{"compound": "Pb2LaBiO6", "space_group": "#12", "method": "WC", "remark": "doubtful: it includes the strain energy of another functional's geometry", "energy of formation [eV per atom]": -1.62}
{"compound": "WC", "space_group": "#194", "method": "PET-MAD-S 1.6 (machine-learned potential)", "energy of formation [eV per atom]": 0.01, "lab value": "WC (hexagonal, P-6m2): formation enthalpy -0.197 eV/atom"}
{"compound": "La4Zn2In", "space_group": "#166", "method": "LDA", "energy of formation [eV per atom]": -0.24}
{"compound": "Cu2SnSeS2", "space_group": "#9", "method": "LDA", "energy of formation [eV per atom]": -0.33}
{"compound": "InTe2", "space_group": "#194", "method": "r2SCAN+D3(BJ)", "energy of formation [eV per atom]": -0.13}
{"compound": "Sr4GeS5", "space_group": "#87", "method": "HSE06", "energy of formation [eV per atom]": -1.82}
{"compound": "Nb2WReS8", "space_group": "#25", "method": "r2SCAN+rVV10", "energy of formation [eV per atom]": -1.01}
{"compound": "CuSbTe", "space_group": "#31", "method": "r²SCAN", "energy of formation [eV per atom]": 0.01}
{"compound": "CdZn4S2Te3", "space_group": "#8", "method": "LAK", "remark": "doubtful: it includes the strain energy of another functional's geometry", "energy of formation [eV per atom]": -0.75}
{"compound": "Sn6H12N3OP", "space_group": "R3m", "method": "r2SCAN+rVV10", "energy of formation [eV per atom]": 0.18}
{"compound": "Rb4WO5", "space_group": "I4", "method": "r²SCAN", "energy of formation [eV per atom]": -2.06}
{"compound": "In5GaAl2Sb8", "space_group": "#8", "method": "PBEsol", "energy of formation [eV per atom]": 0.01}
{"compound": "Ba2Au2Te2Se", "space_group": "C2/m", "method": "r²SCAN", "energy of formation [eV per atom]": -1.23}
{"compound": "In2Si4O11", "space_group": "#2", "method": "SCAN", "remark": "doubtful: it includes the strain energy of another functional's geometry", "energy of formation [eV per atom]": -2.51}
{"compound": "PbCd2ZnSe4", "space_group": "#8", "method": "PBEsol", "energy of formation [eV per atom]": -0.48}
{"compound": "CuNi2In", "space_group": "#119", "method": "PBEsol", "energy of formation [eV per atom]": -0.05}